According to PBEsol, Cu9 Ga2 Zn1 (P4/mmm) has a reflectivity R(λ = 589 nm) of 67.94 %, an index of refraction n for 589 nm light of 1.305, an absorption index k at 589 nm of 3.312, an index of refraction n for 193 nm light of 1.152 and an absorption index k at 193 nm of 1.851.

At the r2SCAN level, O6 Pb2 Ru1 Ta1 (P4/mmm) shows a reflectivity R(λ = 589 nm) of 24.92 %, an index of refraction n for 589 nm light of 2.975, an absorption index k at 589 nm of 0.218, an index of refraction n for 193 nm light of 2.122 and an absorption index k at 193 nm of 1.836.

According to LDA, Al2 Au2 Ba1 (C2/m) (at 0.5 GPa) has a reflectivity R(λ = 589 nm) of 69.32 %, an index of refraction n for 589 nm light of 1.376, an absorption index k at 589 nm of 3.506, an index of refraction n for 193 nm light of 0.934 and an absorption index k at 193 nm of 1.647.

As measured, Sb (rhombohedral, R-3m) has a refractive index of 3.04 (at 589 nm). At the MS1 level, Sb (antimony) (P4/mmm) shows a reflectivity R(λ = 589 nm) of 95.19 %, an absorption index k at 589 nm of 5.776, an index of refraction n for 193 nm light of 1.147 and an absorption index k at 193 nm of 2.616.

At the PBEsol level, Ni7Pt (P4/mmm) shows a reflectivity R(λ = 589 nm) of 69.92 %, an index of refraction n for 589 nm light of 2.340, an absorption index k at 589 nm of 4.467, an index of refraction n for 193 nm light of 1.247 and an absorption index k at 193 nm of 1.945.

At the mBEEF level, SiSe₂ (silicon diselenide) (P3̄m1) shows a reflectivity R(λ = 589 nm) of 28.17 %, an index of refraction n for 589 nm light of 3.256, an absorption index k at 589 nm of 0.140, an index of refraction n for 193 nm light of 2.648 and an absorption index k at 193 nm of 2.700.

At the PBEsol level, Bi2MnAlO6 (P4/mmm) shows a reflectivity R(λ = 589 nm) of 24.29 %, an index of refraction n for 589 nm light of 2.911, an absorption index k at 589 nm of 0.288, an index of refraction n for 193 nm light of 1.995 and an absorption index k at 193 nm of 2.399.

According to r2SCAN, Rh5AgP (P4/mmm) (on the lattice of Pd5AgP) has a reflectivity R(λ = 589 nm) of 69.23 %, an index of refraction n for 589 nm light of 2.054, an absorption index k at 589 nm of 4.168, an index of refraction n for 193 nm light of 1.298 and an absorption index k at 193 nm of 1.777.

According to PBEsol, Al1 Ni6 Ti1 (Pmm2) (on the lattice of TiCu6Al) has a reflectivity R(λ = 589 nm) of 63.12 %, an index of refraction n for 589 nm light of 3.192, an absorption index k at 589 nm of 4.129, an index of refraction n for 193 nm light of 1.157 and an absorption index k at 193 nm of 2.030.

According to SCAN, Ru1 Ti4 (R3̄m) has a reflectivity R(λ = 589 nm) of 55.92 %, an index of refraction n for 589 nm light of 4.053, an absorption index k at 589 nm of 3.354, an index of refraction n for 193 nm light of 0.934 and an absorption index k at 193 nm of 2.442.

According to PBEsol, N2 Sc3 Si1 (P6₃/mmc) (at 6 GPa) has a reflectivity R(λ = 589 nm) of 50.76 %, an index of refraction n for 589 nm light of 2.876, an absorption index k at 589 nm of 2.888, an index of refraction n for 193 nm light of 1.993 and an absorption index k at 193 nm of 1.721.

According to r2SCAN, NiAs-type scandium monotelluride (P6₃/mmc) has a reflectivity R(λ = 589 nm) of 21.16 %, an index of refraction n for 589 nm light of 1.828, an absorption index k at 589 nm of 1.130, an index of refraction n for 193 nm light of 1.942 and an absorption index k at 193 nm of 2.270.